Calculated properties

compound & space group & system & functional & formation energy E_f [eV] \\
\hline
tetragonal Ba₄In₂Te₂S₅ & P4/mbm & neutral sulfur vacancy (V_S), μ_S at the S-rich limit & r²SCAN & 2.5 \\
trigonal Mg₂CdTe₃ & P3m1 & neutral cadmium vacancy (V_Cd), μ_Cd at the Cd-rich limit & r2SCAN+rVV10 & 3.2 \\
monoclinic NaCaPd₂Si & C2 & neutral calcium vacancy (V_Ca), μ_Ca at the Ca-rich limit & r²SCAN & 2.7 \\
triclinic BiZrO₄ & P-1 & neutral bismuth vacancy (V_Bi), μ_Bi at the Bi-rich limit & r²SCAN & 6.8 \\
cubic Tl₂Ru₂O₇ & Fd-3m & neutral oxygen vacancy (V_O), μ_O at the O-rich limit & r²SCAN & 0.1 \\
trigonal Na₂AgSc₃Se₆ & P-31m & neutral silver vacancy (V_Ag), μ_Ag at the Ag-rich limit & r2SCAN+rVV10 & 0.5 \\
rhombohedral CaTi(BO₃)₂ & R-3 & neutral oxygen vacancy (V_O), μ_O at the O-rich limit & HSE06 & 6.3 \\
orthorhombic IrIn₃ & Pnma & neutral indium vacancy (V_In), μ_In at the In-rich limit & r²SCAN & 1.1 \\
orthorhombic NbIrB₃ & Cmcm & neutral niobium vacancy (V_Nb), μ_Nb at the Nb-rich limit & r²SCAN & 1.6 \\
orthorhombic UNb₂O₇ & Cmcm & neutral oxygen vacancy (V_O), μ_O at the O-rich limit & r²SCAN & 4.2 \\
orthorhombic Mn₂VO₅ & Pnma & neutral vanadium vacancy (Vac_V), μ_V at the V-rich limit & r2SCAN+U & 9.6 \\
trigonal InSiTe₃ & P-31m & neutral silicon vacancy (V_Si), μ_Si at the Si-rich limit & r2SCAN+rVV10 & 1.9 \\
LiNbO3-type zinc metastannate & - & neutral zinc vacancy (V_Zn), μ_Zn at the Zn-rich limit & r²SCAN & 6.4 \\
monoclinic Hf₅TaC₆ & C2/m & neutral carbon vacancy (V_C), μ_C at the C-rich limit & r²SCAN & 1.4 \\
alpha-Ga2O3 & R-3c & neutral O vacancy, O-rich & r²SCAN & 5.2 \\
ScAl7N8 & Cm & neutral N vacancy, N-rich & r²SCAN & 5.2 \\
orthorhombic Pr₃GaO₆ & Cmc2₁ & neutral oxygen vacancy (V_O), μ_O at the O-rich limit & r2SCAN+rVV10 & 5.1 \\
orthorhombic vanadium antimonate (VSbO₄) & Pnna & neutral oxygen vacancy (Vac_O), μ_O at the O-rich limit & r²SCAN & 2.5 \\
stannite Ag₂CdGeSe₄ & - & neutral selenium vacancy (V_Se), μ_Se at the Se-rich limit & r2SCAN+rVV10 & 1.8 \\
rhombohedral HgTi(BO₃)₂ & R-3 & neutral oxygen vacancy (V_O), μ_O at the O-rich limit & r²SCAN & 4.3 \\
MgHgS2 & P-4m2 & neutral S vacancy, S-rich & HSE06 & 2.4 \\
cubic NaSr₄B₃N₆ & Im-3m & neutral nitrogen vacancy (V_N), μ_N at the N-rich limit & r²SCAN & 3.7 \\
Ti4ON3 & Pm-3m & neutral N vacancy, N-rich & r²SCAN & 3.0 \\
orthorhombic CeFeCo & Imma & neutral cobalt vacancy (V_Co), μ_Co at the Co-rich limit & r²SCAN & 1.6 \\
triclinic CaFeO(AsO₄) & P-1 & neutral iron vacancy (V_Fe), μ_Fe at the Fe-rich limit & r2SCAN+U & 6.6 \\
cubic Cd₂TiO₄ & Fd-3m & neutral oxygen vacancy (V_O), μ_O at the O-rich limit & r²SCAN & 4.5 \\
orthorhombic HfSnO₄ & Cmmm & neutral oxygen vacancy (V_O), μ_O at the O-rich limit & r²SCAN & 4.9 \\
half-Heusler ZrPdSn & - & neutral zirconium vacancy (V_Zr), μ_Zr at the Zr-rich limit & r²SCAN & 4.8 \\
orthorhombic TlGd₂CuSe₄ & Cmcm & neutral selenium vacancy (V_Se), μ_Se at the Se-rich limit & r2SCAN+rVV10 & 3.6 \\
tetragonal BaAg₂O₂ & I4₁/amd & neutral oxygen vacancy (V_O), μ_O at the O-rich limit & HSE06 & 2.6 \\
Hg3BeSe4 & I-42m & neutral Se vacancy, Se-rich & r2SCAN+rVV10 & 1.6 \\
tetragonal AgGa₂AsSe₂ & I-4m2 & neutral selenium vacancy (V_Se), μ_Se at the Se-rich limit & r2SCANh & 2.5 \\